monoclinic hafnium oxide, boron-on-hafnium substitution (B_Hf), charge +1, spin 1, about C1 symmetry, nucleus: Hf with 7 O at 2.03 to 2.20 Å, 4.39 Å from the atom with the most spin by DD-PBE0 on HSE06 geometries (remark: a lower, rearranged state exists; the isotropic part lacks core polarization) → ¹⁷⁷Hf isotropic hyperfine parameter a_iso -11.6 MHz, ¹⁷⁷Hf anisotropic hyperfine parameter b (A∥ = a + 2b) -0.37 MHz